We ran SevenNet-0 (machine-learned potential) on Bi2Sb4O8S [#2] (remark: doubtful: the cell and its end members may not have kept one structure) and found that its mixing enthalpy with respect to R-3 Bi6O8S and R-3 Sb6O8S is -18.27 meV atom⁻¹.